Computed values

The reaction [C2H5O]* + MoCl5 → Cl* + [C2H5O]MoCl4 at a full inhibitor layer of ethanol (bound by EtOH → C2H5O* + H*; 5.1 per nm²) on bare C54 TiSi₂(001) surface (lateral cell area: 1.57 nm²) was studied in r2SCAN+rVV10 (remark: an unconfirmed saddle; the slab has a lower form), where its reacting Mo-O distance at the transition state equals 2.00 Å, its reacting Mo-Cl distance at the transition state equals 2.58 Å, its reacting Cl-Ti distance at the transition state equals 2.53 Å and its reacting O-Ti distance at the transition state equals 2.70 Å.

Within transition-state theory on rev-vdW-DF2//r2SCAN+rVV10, the reaction O-[C5H5N]* + MoO2Cl2 → O-MoOCl2(O[C5H5N])* at a full inhibitor layer of pyridine (bound by pyridine → C5H4N* + H*; 2.0 per nm²), less one molecule per cell, on amorphous MoO3 with 4.1 OH per nm² (a model of molybdenum's native oxide) (1.46 nm² cell, gas at 10 Pa) (remark: not checked against measurements; a lower path may exist; a structure isn't fully relaxed; from a constrained structure, not a true saddle; its electronic state is in doubt; one patch of a glass that a learned potential made; with estimated vibrations) is found to have a decadic logarithm of the rate coefficient in s⁻¹ for reaction out of the adsorbed state at 400 °C of -5.9.

Within ωB97M-V//r2SCAN+rVV10, H2O adsorbed on a full inhibitor layer of pivalic acid (bound by tBuCOOH + OH* → C5H9O2* + H2O; 3.3 per nm²) on a-HfO₂ (6.7 OH/nm²) (lateral cell area: 1.19 nm²) (remark: r2SCAN+rVV10 missed its lab check on layers' densities and losses; includes a rearrangement of the surface; one patch of a glass that a learned potential made) is found to have an energy of molecular adsorption, with negative values meaning bound of -0.93 eV.

Within r2SCAN+rVV10, the reaction [C6H5N]H* + Mo(NtBu)2(NMe2)2 → [C6H5N]Mo(NtBu)2(NMe2)* + HNMe2 (Mo(NtBu)2(NMe2)2 = bis(tert-butylimido)bis(dimethylamido)molybdenum) at a full inhibitor layer of aniline (bound by aniline → C6H6N* + ½ H2; 2.7 per nm²), less one molecule per cell, on clean (110) facet of W (lateral cell area: 1.48 nm²) is found to have a shorter of the two H-N distances involved in the reaction at the transition state of 1.17 Å, a d_long(H-N) of the reacting pairs at the TS of 1.49 Å, a shorter of the two Mo-N distances involved in the reaction at the transition state of 2.15 Å and a d_long(Mo-N) of the reacting pairs at the TS of 4.27 Å.

The reaction [C6H6N]* + Co(CO)3(NO) → [C6H6N]Co(CO)2(NO)* + CO at a full inhibitor layer of aniline (bound by aniline → C6H6N* + ½ H2; 4.5 per nm²) on bare (100) face of TiN (in-plane cell area 1.78 nm², pressure of the gas 10 Pa) was studied in transition-state theory on r2SCAN+rVV10 (remark: not checked against measurements; a higher saddle may lie on the way; no saddle was found; the products lie above the transition state; with estimated vibrations), where its log10 of the net rate per site in s⁻¹ at 150 °C, for this reaction in the absence of competing ones equals -26.8, its log10 of the net rate per site in s⁻¹ at 250 °C, for this reaction in the absence of competing ones equals -22.0 and its log10 of the net rate per site in s⁻¹ at 350 °C, for this reaction in the absence of competing ones equals -18.8.

The reaction Mn(EtCp)2 → C14H17Mn* + H* (by C-H scission; Mn(EtCp)2 = bis(ethylcyclopentadienyl)manganese) on clean (0001) facet of Ru (in-plane cell area 1.01 nm², pressure of the gas 10 Pa) was studied in transition-state theory on rev-vdW-DF2//r2SCAN+rVV10 (remark: this method missed its lab check on sticking probabilities; crowded by its periodic images; the adsorbed molecule has a nearly broken bond), where its Arrhenius parameter E_a for the rate constant from the adsorbed state at 250 °C equals 0.19 eV and its decadic logarithm of the rate coefficient in s⁻¹ for reaction out of the adsorbed state at 250 °C equals 11.2.

Within transition-state theory on rev-vdW-DF2//r2SCAN+rVV10, the reaction N-H* + Hf(NMe2)4 → N-Hf(NMe2)3* + HNMe2 (Hf(NMe2)4 = tetrakis(dimethylamido)hafnium) at a full inhibitor layer of benzoic acid (bound by PhCOOH + NH2* → C7H5O2* + NH3; 4.3 per nm²) on a-Si₃N₄ with an areal density of 4.3 per nm² for NH₂ and 4.3 per nm² for NH (in-plane cell area 1.16 nm², pressure of the gas 10 Pa) (remark: not checked against measurements; from a constrained structure, not a true saddle; its edge-sharing tetrahedra may be unusually reactive; one patch of a glass that a learned potential made; the slab has a lower form; with estimated vibrations) is found to have an Arrhenius parameter E_a for the rate constant from the adsorbed state at 250 °C of 8.28 eV, a decadic logarithm of the rate coefficient in s⁻¹ for reaction out of the adsorbed state at 250 °C of -71.2 and a log10 of the probability of reaction per gas-surface collision at 250 °C of -84.9.

Within rev-vdW-DF2//r2SCAN+rVV10, the reaction [C4H9S]* + Si(NCO)4 → NCO* + [C4H9S]Si(NCO)3 at a full inhibitor layer of butanethiol (bound by BuSH → C4H9S* + ½ H2; 5.9 per nm²), less one molecule per cell, on clean (110) facet of Mo (lateral cell area: 1.54 nm²) (remark: not checked against measurements; from a constrained structure, not a true saddle; the top may be a constrained point on the way into the layer) is found to have a ΔE_TS (vs. separated reactants) of 1.20 eV.

Within r2SCAN+rVV10, the reaction [C4H9S]* + HfCl4 → Cl* + [C4H9S]HfCl3 at a full inhibitor layer of butanethiol (bound by BuSH + NH2* → C4H9S* + NH3; 3.4 per nm²), less one molecule per cell, on Si(100)-2×1 fully covered by H–Si–Si–NH₂ dimers with the same orientation along the row (lateral cell area: 1.18 nm²) (remark: not checked against measurements; an unconfirmed saddle) is found to have a ΔE_TS (vs. separated reactants) of -0.09 eV and a reaction barrier from the adsorbed state of 1.38 eV.

Within transition-state theory on r2SCAN+rVV10, the reaction Ru(EtCp)2 → C14H17Ru* + H* (by C-H scission; Ru(EtCp)2 = bis(ethylcyclopentadienyl)ruthenium) at a full inhibitor layer of butanethiol (bound by BuSH → C4H9S* + H*; 4.4 per nm²) on NiSi(010) (bare, space group Pnma, shortest axis b) (in-plane cell area 1.13 nm², pressure of the gas 10 Pa) (remark: not checked against measurements; a surface atom is drawn up, over an unknown barrier; from a constrained structure, not a true saddle; the final products' energy is unknown; the slab has a lower form; with estimated vibrations) is found to have a log10 of the net rate per site in s⁻¹ at 150 °C, for this reaction in the absence of competing ones of -43.5, a log10 of the net rate per site in s⁻¹ at 250 °C, for this reaction in the absence of competing ones of -35.4 and a log10 of the net rate per site in s⁻¹ at 350 °C, for this reaction in the absence of competing ones of -29.9.

Within transition-state theory on r2SCAN+rVV10, the reaction Hf(NMe2)4 → Hf(NMe2)3* + NMe2* (Hf(NMe2)4 = tetrakis(dimethylamido)hafnium) at a full inhibitor layer of butanethiol (bound by BuSH → C4H9S* + ½ H2; 6.5 per nm²) on bare (110) face of NiAl (in-plane cell area 0.92 nm², pressure of the gas 10 Pa) (remark: not checked against measurements; a product has no bond to the surface, and might desorb; a surface atom is drawn up, over an unknown barrier; an inhibitor lifts off the surface, over an unknown barrier; an unconfirmed saddle; crowded by its periodic images; includes a rearrangement of the surface; the product can fall back, so it assumes a further step that takes 1 s; with estimated vibrations) is found to have a log10 of the net rate per site in s⁻¹ at 150 °C, for this reaction in the absence of competing ones of -37.6, a log10 of the net rate per site in s⁻¹ at 250 °C, for this reaction in the absence of competing ones of -34.2 and a log10 of the net rate per site in s⁻¹ at 350 °C, for this reaction in the absence of competing ones of -31.9.

MoCl5 adsorbed on a full inhibitor layer of 3-hexyne (bound by hexyne + H* → C6H11*; 2.8 per nm²) on Co native oxide surface model: wurtzite CoO(0001), 5.7 OH/nm², all bridging (in-plane cell area 1.40 nm², pressure of the gas 10 Pa) was studied in transition-state theory on r2SCAN+rVV10 (remark: not checked against measurements; the adsorbed precursor is ionized, so this holds only at about one per cell; with estimated vibrations), where its log10 of the fractional coverage of physisorbed or chemisorbed intact molecules in equilibrium with the gas at 400 °C, not counting reactions equals -5.0.